Simulation summary

Crystal, Space group, System, Functional, Remark, Result
Sr2Ca2AsBiO, I4mm, +3% (110) biaxial strain, HLE17, doubtful, extinction coefficient at 589 nm 0.373
CaNiBr6, R-3, -, DFT (LDA), doubtful: the gap is so narrow that the bands may be inverted, orientationally averaged effective hole mass (harmonic average) 0.684 m₀
AlSb2Se, P-1, -, HSE12s, -, calculated band gap Eg 0.00 eV
Ge4S3Te, C2/c, -, DFT-PBEsol, -, mass density 5.021 g/cm^3; average distance from each atom to its closest neighbor 2.549 Å; lattice parameter a 7.689 Å; b-axis length 16.03 Å; lattice parameter c 6.707 Å; interaxial angle β in the conventional cell 124.6 degrees